DFT results

gaseous Co(SiH3)(CO)⁺, doublet, rearranged, cation of: carbonyl(silyl)cobalt by B2GP-PLYP-D3(BJ)//ωB97X-D3(BJ) => electronic energy of the quartet relative to the doublet 0.25 eV